Computed values

- SiTe2 (silicon ditelluride) (Fdd2, #43): HSE calculated Eg 1.78 eV
- In2Si2O7 (C2/m): HSE calculated Eg 4.75 eV
- NbNi2B2 (C2/m, #12): r²SCAN calculated Eg 0.00 eV
- Rb2Zn5As4 (Cmcm, #63): r2SCANh calculated Eg 1.05 eV
- Sc4In2O9 (P-3c1, #165): DD-r2SCANH with spin-orbit coupling calculated Eg 6.39 eV
- AgCu2TaSe4 (P-42m, #111): DD-RSH-CAM with spin-orbit coupling calculated Eg 2.86 eV
- ordered Sc0.5Ga0.5N (Pmc21, #26): HSE calculated Eg 3.65 eV
- LaV3O9 (C2221): HSEsol calculated Eg 4.25 eV
- InTaS2 (P-6m2, #187): r2SCAN+rVV10 calculated Eg 0.00 eV
- Zn15SnO16 (Cm, #8), nonmagnetic calculation: B3LYP calculated Eg 2.19 eV
- Ag7CuGe4Se4S8 (P1, #1): DD-r2SCANH with spin-orbit coupling calculated Eg 1.53 eV
- SnGe (F-43m): r2SCAN+rVV10 calculated Eg 0.00 eV